Simulation summary

When As3BGa2 (#156) is calculated with PET-OMAD-S (machine-learned potential), the cell volume per atom is 20 A^3/atom.

When Ca4Mg7Zn (Amm2) (+2% biaxial strain in the (001) plane) is calculated with DFT (PBEsol), the cell volume per atom is 27 A^3/atom.

We ran PET-OMat-S (machine-learned potential) on Pb4S2SnTe3 (#12) (under biaxial strain of +0.5% in the (001) plane) and found that its cell volume per atom is 32 A^3/atom.

When K2Li2TeSe3 (P3m1) (at 0.5 GPa) is calculated with PBE+D3(BJ), the cell volume per atom is 27 A^3/atom.